DFT results

r2SCAN predicts that orthorhombic Hf2ZrIrAg2Al3 (space group Amm2, #38) has a formation energy of -0.5 eV per atom.
r2SCAN gives Li6Ir2Ga (space group R-3m) a nearest neighbours (Ir–Ga) of 2.45 Å and a nearest neighbours (Li–Li) of 2.47 Å.